Computed values

Compound & Symmetry & System & Theory & Result \\
\hline
monoclinic FePtPd2Ni2 intermetallic & C2, no. 5 & - & EAM (force field) & Voigt–Reuss–Hill shear modulus 54.86 GPa; Young's modulus (Voigt–Reuss–Hill average) 149.8 GPa; polycrystalline Poisson's ratio ν (Hill average) 0.365; polycrystalline longitudinal sound velocity 4.561 km s⁻¹; S-wave velocity of the polycrystalline material 2.100 km s⁻¹; elastic-constant Debye temperature TD 300.1 K \\
HgZnSeTe & P3m1 & (11-20) surface, 8.6 Å film & DFT-r2SCAN & surface formation energy 0.2 J/m^2 \\